Calculated properties

crystal  system  method  remark  surface energy (mean of both faces) [J/m2]  energy relative to the bulk rock salt (Fm-3m) phase [meV per cation]  magnitude of the difference between its faces' vacuum levels [eV]
(110) slab in vacuum with 5 cation layers cleaved from bulk rock-salt MgO (space group Fm-3m)  unpassivated  LDA on r²SCAN+rVV10 geometries  not checked against measurements  2.57  794.8  0.00